Calculations on AsCNb2 MAX phase (r2SCAN structure) with PBEsol + Boltzmann transport with a constant mean free path (remark: not checked against measurements) yield a transverse orbital magnetoresistance Δρ/ρ at Bλ = 100 T nm (averaged over three axes) of 0.78 %, a transverse orbital magnetoresistance Δρ/ρ at Bλ = 1000 T nm (averaged over three axes) of 27 %, an orbital Δρ/ρ (B ∥ I, three-axis average, Bℓ = 100 T nm) of 0.48 % and an orbital Δρ/ρ (B ∥ I, three-axis average, Bℓ = 1000 T nm) of 14 %.
With LAK + Boltzmann transport with a constant mean free path, we obtain for C15 W2Zr (r2SCAN structure) (remark: not checked against measurements) a transverse orbital magnetoresistance Δρ/ρ at Bλ = 100 T nm (averaged over three axes) of 0.77 %, a transverse orbital magnetoresistance Δρ/ρ at Bλ = 1000 T nm (averaged over three axes) of 25 %, an orbital Δρ/ρ (B ∥ I, three-axis average, Bℓ = 100 T nm) of 0.13 % and an orbital Δρ/ρ (B ∥ I, three-axis average, Bℓ = 1000 T nm) of 4.9 %.
Calculations on Be12Ta [I4/mmm] (r2SCAN structure) with r2SCAN + Boltzmann transport with a constant mean free path (remark: not checked against measurements) yield a transverse orbital magnetoresistance Δρ/ρ at Bλ = 100 T nm (averaged over three axes) of 2.5 %, a transverse orbital magnetoresistance Δρ/ρ at Bλ = 1000 T nm (averaged over three axes) of 49 %, an orbital Δρ/ρ (B ∥ I, three-axis average, Bℓ = 100 T nm) of 1.2 % and an orbital Δρ/ρ (B ∥ I, three-axis average, Bℓ = 1000 T nm) of 26 %.
With LAK + Boltzmann transport with a constant mean free path, we obtain for OZr3 [R-3c] (r2SCAN structure) (remark: not checked against measurements) a transverse orbital magnetoresistance Δρ/ρ at Bλ = 100 T nm (averaged over three axes) of 2.6 %, a transverse orbital magnetoresistance Δρ/ρ at Bλ = 1000 T nm (averaged over three axes) of 63 %, an orbital Δρ/ρ (B ∥ I, three-axis average, Bℓ = 100 T nm) of 0.96 % and an orbital Δρ/ρ (B ∥ I, three-axis average, Bℓ = 1000 T nm) of 12 %.
With LAK + Boltzmann transport with a constant mean free path, we obtain for CuHf2Si4 [Cmcm] (r2SCAN structure, axes c < a < b) (remark: not checked against measurements) a transverse orbital magnetoresistance Δρ/ρ at Bλ = 100 T nm (averaged over three axes) of 3.4 %, a transverse orbital magnetoresistance Δρ/ρ at Bλ = 1000 T nm (averaged over three axes) of 90 %, an orbital Δρ/ρ (B ∥ I, three-axis average, Bℓ = 100 T nm) of 1.6 % and an orbital Δρ/ρ (B ∥ I, three-axis average, Bℓ = 1000 T nm) of 22 %.
Calculations on B4Rh5Sr2 [Fmmm] (r2SCAN structure, axes a < b < c) with r2SCAN + SOC + Boltzmann transport with a constant mean free path (remark: not checked against measurements) yield a transverse orbital magnetoresistance Δρ/ρ at Bλ = 100 T nm (averaged over three axes) of 1.5 %, a transverse orbital magnetoresistance Δρ/ρ at Bλ = 1000 T nm (averaged over three axes) of 43 %, an orbital Δρ/ρ (B ∥ I, three-axis average, Bℓ = 100 T nm) of 0.62 % and an orbital Δρ/ρ (B ∥ I, three-axis average, Bℓ = 1000 T nm) of 17 %.
With PBEsol + Boltzmann transport with a constant mean free path, we obtain for C15 Al2Sc (r2SCAN structure) (remark: not checked against measurements) a transverse orbital magnetoresistance Δρ/ρ at Bλ = 100 T nm (averaged over three axes) of 1.2 %, a transverse orbital magnetoresistance Δρ/ρ at Bλ = 1000 T nm (averaged over three axes) of 40 %, an orbital Δρ/ρ (B ∥ I, three-axis average, Bℓ = 100 T nm) of 0.89 % and an orbital Δρ/ρ (B ∥ I, three-axis average, Bℓ = 1000 T nm) of 23 %.
With LAK + Boltzmann transport with a constant mean free path, we obtain for Pt3Tl2 [P6_3/mmc] (r2SCAN structure) (remark: not checked against measurements) a transverse orbital magnetoresistance Δρ/ρ at Bλ = 100 T nm (averaged over three axes) of 2.8 %, a transverse orbital magnetoresistance Δρ/ρ at Bλ = 1000 T nm (averaged over three axes) of 91 %, an orbital Δρ/ρ (B ∥ I, three-axis average, Bℓ = 100 T nm) of 0.65 % and an orbital Δρ/ρ (B ∥ I, three-axis average, Bℓ = 1000 T nm) of 11 %.